First-principles data

[HSE12s] BaTiH₄ [#166], (11-20) face, 8.6 Å slab (remark: doubtful: it includes the strain energy of another functional's geometry): surface energy σ = -0.25 J m⁻²
[PBEsol+D3] In₄NP₃ [#156], (11-20) face, 4.0 Å slab (remark: doubtful: it includes the strain energy of another functional's geometry): surface energy σ = 0.63 J m⁻²
[optB88-vdW] LaIrZn [#62], (100) face, 10.6 Å slab (remark: doubtful: it includes the strain energy of another functional's geometry): surface energy σ = 1.65 J m⁻²
[rVV10+SOC] NbVB [#139], (001) face, 19.5 Å slab: surface energy σ = 3.29 J m⁻²
[DFT-PBEsol] BaIrRhCu [R3m], (11-20) surface, 6.5 Å film: surface energy σ = 1.49 J m⁻²
[hybrid DFT (HSE06)] BiAsSe [Pnma], (110) surface, 8.7 Å film (remark: doubtful: it includes the strain energy of another functional's geometry): surface energy σ = 0.21 J m⁻²
[optPBE-vdW] HgZn4S3Te2 [Cm], (010) surface, 4.1 Å film (remark: doubtful: it includes the strain energy of another functional's geometry): surface energy σ = 0.29 J m⁻²
[DFT-PBEsol] YNbSi [#129], (100) face, 9.9 Å slab: surface energy σ = 1.98 J m⁻²
[r2SCAN+SOC] TiTaMo₂ [#63], (001) face, 9.0 Å slab (remark: doubtful: it includes the strain energy of another functional's geometry): surface energy σ = 2.49 J m⁻²
[HISS] RaAs2O6 [P-31m], (10-11) surface, 3.5 Å film (remark: doubtful: it includes the strain energy of another functional's geometry): surface energy σ = 0.33 J m⁻²
[EAM (force field)] Ti₅Co₆Cu [#71], (001) face, 18.1 Å slab: surface energy σ = 1.77 J m⁻²
[DFT-PBEsol] scandium nickel borocarbide [#139], (100) face, 10.0 Å slab: surface energy σ = 2.59 J m⁻²